Calculated properties

compound, space group, case, method, remark, highest optical phonon frequency at Γ [1/cm]
intermetallic Ni2AuIn, P4/mmm, -, DFT-PBEsol, without LO-TO splitting, 227
BaAu2P4 (barium gold phosphide), Fddd, +2% equibiaxial strain in (010), DFT-PBEsol, without LO-TO splitting, 441
ZnCd2S2Se, P1, -, Stillinger-Weber (force field), without LO-TO splitting, 434
ThTeF2, Pmmn, -, DFT-HSE06, without LO-TO splitting, 384
La4NAsSb2, P2/m, -, DFT-HSE06, without LO-TO splitting, 248
Na2CaGeCl6, R3, under an applied pressure of 1 GPa, DFT-r2SCAN, without LO-TO splitting, 248
HfSeTe, P-3m1, -, BEEF-vdW, without LO-TO splitting, 206
ordered NaBr0.5I0.5, R-3m, -, PET-OMAD-S (machine-learned potential), without LO-TO splitting, 185